DFT results

C₁₄H₁₂F₁₂I₂N₂ (P1̄); r2SCAN+D3(BJ) (remark: without LO-TO splitting); highest zone-center phonon frequency: 3115 cm-1
intermetallic Ni₃AgCu₂Al₂ (Pmmm); GGA-PBEsol (remark: without LO-TO splitting); highest zone-center phonon frequency: 317 cm-1